First-principles data

Within LDA, CsH2I4K (space group I422) (at 1 GPa) is found to have a volume of 33.0 Å³ per atom.

Within HSE06, C3HfSi2 (space group P3m1) is found to have a volume of 12.1 Å³ per atom.

Within PBEsol, MnCoRhSn (space group Pmmm) is found to have a volume of 14.1 Å³ per atom.

PN2F5 (space group P1) was studied in BEEF-vdW (remark: doubtful), where its volume equals 16.6 Å³ per atom.

Ba2MgTeO6 (space group Fm-3m) was studied in OFR2, where its volume equals 13.3 Å³ per atom.

Within rVV10, Hf2SSe5Zr (space group P3m1) (at 0.5 GPa) is found to have a volume of 25.0 Å³ per atom.

GeIn4O14Si3 (space group P1) was studied in r²SCAN+D3(BJ), where its volume equals 12.0 Å³ per atom.

Within LDA, Cs2Na2SeTe (space group P4mm) is found to have a volume of 33.9 Å³ per atom.